DFT results

Q: What does r2SCAN+rVV10 give for C$_4$H$_{14}$N$_{16}$O$_2$ in P$\bar{1}$?
A: The hole effective mass at 2 degrees from the crystallographic a direction is 4.5 m_e and the m$_h$* at 8° from [111] is 26 m_e.

Q: What does r2SCAN+rVV10 give for C$_5$H$_4$MnN$_2$O$_5$ in P2$_1$?
A: The hole effective mass at 6 degrees from the crystallographic a direction is 27 m_e.